Calculations on a P-on-N substitution (next to 1 Hf, 3 Nb and 2 Ta) in hafnium tantalum niobium nitride HfTaNb4N6 (Pm) (substituted fraction x = 1/12) with MACE-MPA-0 (machine-learned potential) yield an energy of substitution of 2.8 eV.